Simulation summary

## Nb2Mo3 [P4/mmm]
HSE06 results
calculated band gap: 0.00 eV

## rhombohedral Ga$_{3}$ZnCo$_{4}$(11$\bar{2}$0) slab [R$\bar{3}$m], 8.0-Å-thick slab
HSE06 results
calculated band gap: 0.00 eV

## tetragonal Pd$_{2}$Sc$_{2}$Ca(1 0 0) slab [P4/mbm], 7.8-Å-thick slab
HSE06 results
calculated band gap: 0.00 eV

## rhombohedral Cu$_{4}$Ag$_{2}$Ni(11$\bar{2}$0) slab [R3m], 6.6-Å-thick slab
HSEsol results
calculated band gap: 0.00 eV

## monoclinic Al$_{2}$SSe$_{2}$ [Cm]
HSEsol results
calculated band gap: 3.16 eV

## BSi2P [I-42d]
r2SCAN+D3(BJ) results
calculated band gap: 0.55 eV

## monoclinic ordered Ba$_{0.5}$Sr$_{0.5}$RuTeO$_{6}$ [C2]
HISS results
calculated band gap: 3.15 eV

## cubic NiSeS(0 0 1) slab [P2$_{1}$3], 11.3-Å-thick slab
PBEsol+DMFT results
calculated band gap: 0.00 eV

## orthorhombic Cu$_{3}$Sr$_{2}$O$_{5}$(1 0 0) slab [Cmmm], 3.9-Å-thick slab
HSE06 results
calculated band gap: 0.00 eV

## orthorhombic CdMg$_{2}$Se$_{2}$Te [Cmc2$_{1}$]
HSEsol results
calculated band gap: 2.64 eV

## SrTlO2Br [P21/m]
HSE06 results
calculated band gap: 3.24 eV

## monoclinic ordered PbSnSe$_{0.5}$Te$_{1.5}$(0 1 0) slab [C2/m], 4.4-Å-thick slab
HSE06 results
calculated band gap: 1.42 eV

## Zr6Ti3VAg2 [I4mm]
PBEsol+DMFT results
calculated band gap: 0.00 eV

## hexagonal Al$_{5}$Ga [P$\bar{6}$m2]
HSE06 results
calculated band gap: 0.00 eV

## orthorhombic CoMoGe(0 0 1) slab [Pnma], 3.5-Å-thick slab
HSE06 results
calculated band gap: 0.00 eV

## orthorhombic NiTaGe(0 0 1) slab [Pnma], 7.1-Å-thick slab
HSE06 results
calculated band gap: 0.00 eV